Calculated properties

r²SCAN+SOC predicts that a substitutional gold impurity at the platinum site (Au_Pt) (next to 2 Ga, 8 Pt and 2 Ti) in tetragonal Ti-Pt-Ga compound TiPt6Ga (space group P4/mmm, No. 123) (site fraction 1/24) (remark: doubtful: it includes the strain energy of another functional's geometry) has a substitution energy of 0.64 eV.

DFT-PBEsol predicts that a neutral F interstitial in Hf2TiGeO8 (space group P2/m) (24-atom cell) has a calculated maximum gap around the Fermi energy of 1.922 eV and a calculated energy gap between occupied and unoccupied states of 0.233 eV.

DFT-HSE06 predicts that a substitutional niobium impurity at the gallium site (Nb_Ga) in chalcopyrite CuGaSe2 (site fraction 1/10) (remark: doubtful: it includes the strain energy of another functional's geometry) has a substitution energy of 0.96 eV.

DFT-HSE06 gives a neutral Ga-on-Zn antisite in Mg3ZnGa4 (space group P-1) (32-atom cell) a DOS within ~0.4 eV of E_F of 0.311 states/eV per atom.

DFT-PBEsol gives the (11-20) trigonal ordered Mg0.25Zn0.75S0.75Se0.25 surface (space group P3m1, No. 156) (3.9-Å-thick slab) an electron affinity (EA) of 3.26 eV.

DFT-r2SCAN gives neutral interstitial hydrogen (H_i) in trigonal TiSi2C3 (space group P3m1, No. 156) (supercell size: 54 atoms, reference: pure elements) an E_form of 0.91 eV.

DFT-PBEsol predicts that a substitutional cadmium impurity at the palladium site (Cd_Pd) (site 2 of 5) in tetragonal Mn-Pd-Ga compound MnPd14Ga (space group P4/mmm, No. 123) (site fraction 1/28) (remark: doubtful) has a net spin magnetic moment per cell of 10.56 Bohr magnetons.

DFT-HSE06 gives the (101) surface of BeCu2I4 (space group I-42m) (5.3 Å film) a calculated E_g^dir of 4.124 eV.

DFT-HSE06 gives the (100) tetragonal Co-Ni compound Co4Ni5 surface (space group I4/mmm, No. 139) (11.0-Å-thick slab) a calculated VBM–CBM gap of 0.00 eV.

EV93 predicts that tetragonal ordered Fe6GaSi0.5Ge0.5 (space group I4/mmm, No. 139) has a magnetic moment of 1.45 μB per atom.

DFT-PBEsol predicts that Ge substituting for Fe in FeCo2Ga (space group Fm-3m) (1 in 8) has a substitution energy of -0.04 eV.

DFT-r2SCAN gives a substitutional rhodium impurity at the copper site (Rh_Cu) in stannite Cu2CdSiTe4 (space group I-42m, No. 121) (site fraction 1/8) (remark: doubtful: the moment doesn't fit the electron count, so bands are partly filled on this k-mesh) a calculated energy gap between occupied and unoccupied states of 0.000 eV.

HSE12s gives Ni substituting for Zn in RhZnSn (space group F-43m) (1 in 8) a DOS within ~0.4 eV of E_F of 0.415 states/eV per atom.

DFT-r2SCAN gives the (100) tetragonal Y-Rh-Ga compound YRh2Ga2 surface (space group P4/nmm, No. 129) (8.4-Å-thick slab) a DOS within ~0.2 eV of E_F of 0.457 states/eV per atom.

DFT-HSE06 predicts that the (010) monoclinic ordered In0.5Al0.5P0.5Sb0.5 surface (space group Cc, No. 9) (12.7-Å-thick slab) has a nearest-neighbor distance averaged over all atoms of 2.487 Å, an extent of the slab's atomic coordinates along the surface normal of 11.52 Å and a minimum atomic pair distance r_min of 2.337 Å.

DFT-HSE06 predicts that tetragonal perovskite BaTiO3 has a length of lattice vector a of 3.957 Å and a lattice parameter c of 4.107 Å. When it is measured, a = 3.996, c = 4.03 Å (tetragonal perovskite, polycrystal, XRD).